Simulation summary

tungsten carbide [P-6m2], He trapped at a vacancy of C, 4 W and 1 C around the helium atom / PBEsol on rescaled r²SCAN geometries (remark: not checked against measurements) / ZPE-uncorrected E_bind(He_i–vacancy) with attraction taken as positive: 1.62 eV / E_b(He–vacancy) for interstitial He (positive = bound, incl. r²SCAN ZPE): 1.66 eV
titanium trialuminide [I4/mmm], He trapped at a vacancy of Al, minimum-energy Al position, He coordination: 4 Ti + 8 Al / PBEsol on rescaled r²SCAN geometries (remark: not checked against measurements) / ZPE-uncorrected E_bind(He_i–vacancy) with attraction taken as positive: 2.35 eV / E_b(He–vacancy) for interstitial He (positive = bound, incl. r²SCAN ZPE): 2.40 eV